DFT results

* Sr2SnS4 in Ama2, neutral Sn vacancy, 28-atom cell, from the pure elements: DFT-r2SCAN formation energy 3.87 eV